{"compound": "ZrIrIn₅", "space_group": "P4/mmm, no. 123", "system": "neutral vacancy on the Zr sublattice, 28-atom supercell", "method": "r²SCAN-L", "density of states within about 0.4 eV of the Fermi level [states/eV per atom]": 0.362}
{"compound": "Ru₂CoAl₃", "space_group": "P3̄m1, no. 164", "method": "HSE06", "density of states within about 0.4 eV of the Fermi level [states/eV per atom]": 0.307}